Calculated properties

Within DFT-PBE, cubic ScN (-1.5% biaxial strain in the (001) plane) is found to have a mass per unit volume of 4.362 g/cm³, a nearest-neighbor distance averaged over all atoms of 2.221 Å, a shortest N–neighbor distance in the first coordination shell of 2.221 Å, a longest N–neighbour distance in the first coordination sphere of 2.274 Å and a strain along the (001) plane normal of 0.841 %. Measurements on unstrained ScN (Fm-3m) find a density of 4.298 g/cm³ (X-ray).
Within DFT-PBE, Cu2Cd3P10 in R3m is found to have an electron effective mass m* of 0.23 m0.
Within DFT-PBE, KAuO2 in Cmcm, orthorhombic (+2% uniaxial strain along [001]) is found to have a longest K–neighbour distance in the first coordination sphere of 2.930 Å and a mean transverse normal strain of -0.550 %.
ordered Ge0.6Si0.4 in R-3m, rhombohedral (-1.2% biaxial strain in the (0001) plane) was studied in DFT-PBEsol, where its strain along the (0001) plane normal equals 0.491 %.